DFT results

one added water molecule (whole or as two hydroxyls) in amorphous In-Ga oxide (In:Ga = 2:1), at a site beside a void where it rests at charge 0 as two hydroxyls, with O bonded to Ga at 1.88 Å, Ga at 1.98 Å, and O bonded to In at 2.14 Å, In at 2.20 Å, Fermi level at the conduction band minimum, against water vapour / r2SCAN meta-GGA (remark: a learned potential made the glass; not checked against measurements, and a related check on crystals missed; without dispersion; one site in one model) / formation energy in charge state 0 -1.60 eV
Ca-doped polar orthorhombic Hf₀.₅Zr₀.₅O₂ (Pca2₁) with Ca on 3.12% of cation sites and charge-compensating vacancies on 1.56% of O sites, (111) film at -1% biaxial strain, one quasi-random Zr16Hf15CaO63 cell, uniform polarization reversal with oxygen crossing the cation planes, through Pbcm / DFT (PBEsol) (remark: not checked against measurements) / energy barrier for polarization reversal 147.4 meV per formula unit / energy of the polarization-reversed state with respect to the starting state, for a fixed dopant arrangement 1.1 meV per formula unit / P_s along c (ΔP/2) 64.9 μC/cm²
initially bare wurtzite ZnO(10-10), after adsorbing 3.0 HBr per nm², 1.34 nm² cell / r2SCAN+rVV10 / mean Bader charge of added Br bonded to 2 Zn -0.57 e / mean Br-Zn bond distance for added Br coordinated to 2 Zn 2.518 Å
hydrogen interstitial defect in amorphous In-Ga-Zn oxide of metal composition In:Ga:Zn = 1:3:2, 168-atom sample no. 3 / r2SCAN meta-GGA (remark: a learned potential made the glass; not checked against measurements; the RPA puts such levels lower in energy) / (+1/-1) transition level below the conduction band minimum (most stable site for each charge state, hydride only for charge -1) -1.05 eV / depth of the thermodynamic transition level ε(+1/-1) below the CBM, using the most stable site for each charge -0.80 eV